Q: What does r²SCAN give for a Zn atom (neighbours O at 1.92, 2.00 and 2.08 Å; H at 1.67 Å; nearest metal Ga at 2.95 Å; 1.67 Å from the defect) at interstitial H (charge -1; as H on metal; nearest metals Zn at 1.7 Å, In at 2.1 Å, Zn at 2.9 Å, In at 2.9 Å and Ga at 3.3 Å) in amorphous InGaZnO4 of low density (4.75 g/cm³) (remark: not checked against measurements; a learned potential made the glass; usually not the lowest form at this charge; without the cell's charged background, about 0.2 eV higher per unit of positive charge; with the core hole its sign may differ)?
A: The initial-state ΔBE(Zn 1s) vs. the Zn mean in the defect-free film is 0.07 eV and the initial-state Zn 1s core-level binding energy shift relative to the same atom in the defect-free structure is -0.28 eV.

Q: What does r²SCAN give for a Zn atom (bonded to 4 O; to 5 O without the defect; 2.11 Å from the defect) at an O vacancy holding two H (charge +2; as one H on metal and a hydroxyl; the missing O was bonded to 1 Ga and 3 Zn; nearest metals Ga at 1.8 Å, Zn at 2.1 Å, Zn at 2.3 Å, Zn at 2.8 Å and Zn at 3.3 Å) in amorphous In-Ga-Zn-O (In:Ga:Zn = 1:3:6) (remark: not checked against measurements; a learned potential made the glass; the structure isn't a minimum in HSE06; without the cell's charged background, about 0.2 eV higher per unit of positive charge; with the core hole its sign may differ)?
A: The initial-state ΔBE(Zn 1s) vs. the Zn mean in the defect-free film is 0.79 eV and the initial-state Zn 1s core-level binding energy shift relative to the same atom in the defect-free structure is 0.40 eV.

Task: estimate the r²SCAN result for a Zn atom (bonded to 4 O; 3.80 Å from the defect) at an O vacancy holding one H (charge -1; as H on metal; the missing O was bonded to 1 Ga and 2 Zn; nearest metals Ga at 1.9 Å, Zn at 2.0 Å, Zn at 2.5 Å, Zn at 3.5 Å and Zn at 3.6 Å) in amorphous In-Ga-Zn-O (In:Ga:Zn = 1:1:4) (remark: not checked against measurements; a learned potential made the glass; metals trap two of the electrons, and in HSE06 such forms are almost never as stable as charge +1; includes a lasting rearrangement of the glass; without the cell's charged background, about 0.2 eV higher per unit of positive charge; with the core hole its sign may differ).
Answer: initial-state ΔBE(Zn 1s) vs. the Zn mean in the defect-free film 0.24 eV and initial-state Zn 1s core-level binding energy shift relative to the same atom in the defect-free structure -0.02 eV

Task: estimate the r²SCAN result for a Zn atom (bonded to 4 O; 2.59 Å from the defect) at interstitial H (charge -1; as a hydroxyl; nearest metals Zn at 2.6 Å, In at 2.7 Å, In at 2.7 Å, Zn at 2.9 Å and In at 2.9 Å) in amorphous In-Ga-Zn-O (In:Ga:Zn = 2:1:2) (remark: not checked against measurements; a learned potential made the glass; it may ionize in a larger cell; metals trap two of the electrons, and in HSE06 such forms are almost never as stable as charge +1; without the cell's charged background, about 0.2 eV higher per unit of positive charge; with the core hole its sign may differ).
Answer: initial-state ΔBE(Zn 1s) vs. the Zn mean in the defect-free film 0.11 eV and initial-state Zn 1s core-level binding energy shift relative to the same atom in the defect-free structure 0.02 eV